Within ωB97M-V/SMD//B3LYP-D4 with no outer waters, aqueous-phase [Co(C6H8N3O2)(H2O)3]+ (octahedral, quartet, ligand bound by 1 amine N, 1 carboxyl O and 1 ring N, protonated at ring N; ligand, in any protonation state: L-histidinate) is found to have a HOMO level of -8.943 eV, a LUMO energy (may be a diffuse state) of 0.577 eV, a solvation energy ΔE_solv in implicit solvent of -373.4 kJ mol⁻¹ and a dipole moment (origin at the center of mass) of 15.88 D.
[Co(C10H8N2)(H2O)4]²⁺ in aqueous solution (octahedral, quartet, ligand bound by 2 ring N; ligand, in any protonation state: 2,2′-bipyridine) was studied in ωB97M-V/SMD//B3LYP-D4 with no outer waters, where its HOMO level equals -9.276 eV, its LUMO energy (may be a diffuse state) equals -0.304 eV, its solvation energy ΔE_solv in implicit solvent equals -758.8 kJ mol⁻¹ and its dipole moment (origin at the center of mass) equals 9.07 D.
the monoanion [Mg(C2H5O7P2)(H2O)4]⁻ in water solution (octahedral, singlet, ligand bound by 2 phosphoryl O, protonated at alcohol O and phosphoryl O; ligand, in any protonation state: 1-hydroxyethane-1,1-diphosphonate) was studied in ωB97M-V/SMD//B3LYP-D4 with no outer waters, where its HOMO level equals -9.247 eV, its LUMO energy (may be a diffuse state) equals 0.561 eV, its solvation energy ΔE_solv in implicit solvent equals -494.1 kJ mol⁻¹ and its dipole moment (origin at the center of mass) equals 24.87 D.
[Ru(C3H4N2)2(H2O)4]²⁺ in aqueous solution (octahedral, singlet, ligand bound by 2 ring N, protonated at ring N ×2; ligand, in any protonation state: pyrazole) was studied in ωB97M-V/SMD//B3LYP-D4 with no outer waters, where its HOMO level equals -8.007 eV, its LUMO energy (may be a diffuse state) equals 0.454 eV, its solvation energy ΔE_solv in implicit solvent equals -786.0 kJ mol⁻¹ and its dipole moment (origin at the center of mass) equals 9.40 D.
Within ωB97M-V/SMD//B3LYP-D4 with no outer waters, [As(C4H2O6)(OH)3]²⁻(aq) (octahedral, singlet, ligand bound by 2 alcohol O and 1 carboxyl O; ligand, in any protonation state: L-tartrate) is found to have a HOMO level of -9.187 eV, a LUMO energy (may be a diffuse state) of 0.796 eV, a solvation energy ΔE_solv in implicit solvent of -790.7 kJ mol⁻¹ and a dipole moment (origin at the center of mass) of 9.28 D.
Within ωB97M-V/SMD//B3LYP-D4 with no outer waters, aqueous [Co(C2H2N3)(C2H3N3)(H2O)4]⁺ (octahedral, quartet, ligand bound by 2 ring N, protonated at ring N; ligand, in any protonation state: 1,2,4-triazole) is found to have a HOMO level of -9.393 eV, a LUMO energy (may be a diffuse state) of 0.579 eV, a solvation energy ΔE_solv in implicit solvent of -330.9 kJ mol⁻¹ and a dipole moment (origin at the center of mass) of 10.99 D.